Calculated properties

compound & case & functional & remark & result \\
\hline
wurtzite GaN co-doped with Ca (4.17% of cation sites) and Nb (2.08% of cation sites) & fully relaxed, single Ga$_{45}$Ca$_{2}$NbN$_{48}$ SQS & r2SCAN+rVV10 & - & volume per cation site 23.18 Å³; c/a ratio 1.622; mean internal parameter u 0.3777 \\
wurtzite AlN co-doped with Ca (4.17% of cation sites) and Sn (4.17% of cation sites) & fully relaxed, single Al$_{44}$Ca$_{2}$Sn$_{2}$N$_{48}$ SQS & r2SCAN+rVV10 & - & volume per cation site 21.57 Å³; c/a ratio 1.598; mean internal parameter u 0.3824 \\
strontium-doped ZrO$_{2}$ in the polar Pca2_1 phase, Sr on 9.38% of cation sites with compensating V_O on 4.69% of O sites & fully relaxed, single Zr$_{29}$Sr$_{3}$O$_{61}$ SQS & r2SCAN+rVV10 & - & volume per cation site 34.89 Å³; mean polar displacement of the anions from their fluorite sites 0.223 Å \\
polar orthorhombic (Pca21) HfO2 with La on 6.25% of the cation sites and F on 3.12% of the anion sites & stress-free, one quasi-random Hf30La2O62F2 cell, lowest unconstrained path found for polarization reversal in 32 formula units & r2SCAN+rVV10 & - & volume per cation site (at the transition state) 33.72 Å³; calculated band gap (at the transition state) 4.80 eV \\
wurtzite ZnO with Mg on 16.7% of the cation sites & (0001) film at +1% biaxial strain, one quasi-random Zn40Mg8O48 cell & r2SCAN+rVV10 & - & volume per cation site 23.63 Å³; c/a ratio 1.569; mean internal parameter u 0.3868; mean in-plane stress (positive if tensile) 2.1 GPa \\
cation-codoped polar orthorhombic HfO$_{2}$ containing Gd (6.25% of cation sites) and Ta (6.25% of cation sites) & fully relaxed, single Hf$_{28}$Gd$_{2}$Ta$_{2}$O$_{64}$ SQS & r2SCAN+rVV10 & - & volume per cation site 33.41 Å³; mean polar displacement of the anions from their fluorite sites 0.286 Å \\
rock salt GaN with Zn on 12.5% of the cation sites and Hf on 12.5% of the cation sites & stress-free, one quasi-random Ga36Zn6Hf6N48 cell & r2SCAN+rVV10 & - & volume per cation site 19.61 Å³ \\
AlN:In (layered hexagonal, planarity enforced, 25% of cation sites, adjacent (0001) planes filled sequentially) & Al$_{36}$In$_{12}$N$_{48}$ periodic cell, no epitaxial constraint, relaxed lattice & r2SCAN+rVV10 & - & volume per cation site 22.42 Å³; c/a ratio 1.274 \\
polar orthorhombic (Pca21) ZrO2 with Ce on 12.5% of the cation sites & (001) film at -2% biaxial strain, one quasi-random Zr28Ce4O64 cell & r2SCAN+rVV10 & - & volume per cation site 33.97 Å³; mean polar displacement of the anions from their fluorite sites 0.276 Å; mean in-plane stress (positive if tensile) -9.1 GPa \\
polar orthorhombic (space group No. 29) Hf$_{0.5}$Zr$_{0.5}$O$_{2}$ co-substituted with Y (3.12% of cation sites) and Gd (3.12% of cation sites) plus compensating O-site vacancies (1.56% of O sites) & no applied stress, one quasirandom Hf$_{15}$Zr$_{15}$YGdO$_{63}$ supercell, single-domain homogeneous reversal by way of the T phase (P4_2/nmc) & r2SCAN+rVV10 & 4f levels left out & volume per cation site (at the transition state) 33.88 Å³; calculated band gap (at the transition state) 4.15 eV \\
erbium-doped HfO$_{2}$ in the polar Pca2_1 phase, Er on 12.5% of cation sites with compensating V_O on 3.12% of O sites & no applied stress, one quasirandom Hf$_{28}$Er$_{4}$O$_{62}$ supercell, single-domain homogeneous reversal by way of the T phase (P4_2/nmc) & r2SCAN+rVV10 & 4f levels left out & volume per cation site (at the transition state) 33.63 Å³; calculated band gap (at the transition state) 4.51 eV \\
scandium-doped Hf$_{0.5}$Zr$_{0.5}$O$_{2}$ in the polar Pca2_1 phase, Sc on 6.25% of cation sites with compensating V_O on 1.56% of O sites & ε = -2% (biaxial), (001) film, Hf$_{15}$Zr$_{15}$Sc$_{2}$O$_{63}$ SQS supercell, uniform P reversal, spacer and polar layers trading places & r2SCAN+rVV10 & - & volume per cation site (at the transition state) 32.57 Å³; calculated band gap (at the transition state) 4.28 eV \\
cadmium-doped Hf$_{0.5}$Zr$_{0.5}$O$_{2}$ in the polar Pca2_1 phase, Cd on 9.38% of cation sites with compensating V_O on 4.69% of O sites & fully relaxed, single Zr$_{15}$Hf$_{14}$Cd$_{3}$O$_{61}$ SQS & r2SCAN+rVV10 & the polar phase is strongly distorted; a more distorted form of the stress-free polar phase is lower & volume per cation site 33.88 Å³; mean polar displacement of the anions from their fluorite sites 0.182 Å \\
polar orthorhombic (Pca21) ZrO2 with Y on 12.5% of the cation sites and W on 6.25% of the cation sites & stress-free, one quasi-random Zr26Y4W2O64 cell & r2SCAN+rVV10 & - & volume per cation site 34.46 Å³; mean polar displacement of the anions from their fluorite sites 0.271 Å \\
ZnO in the flat-layer P6_3/mmc-type hexagonal structure (planarity imposed), 50% of cation sites occupied by Mg & fully relaxed, single Zn$_{24}$Mg$_{24}$O$_{48}$ SQS & r2SCAN+rVV10 & - & volume per cation site 22.12 Å³; c/a ratio 1.241 \\
AlN in the flat-layer P6_3/mmc-type hexagonal structure (planarity imposed), 50% of cation sites occupied by Er & fully relaxed, single Al$_{24}$Er$_{24}$N$_{48}$ SQS & r2SCAN+rVV10 & - & volume per cation site 26.35 Å³; c/a ratio 1.285 \\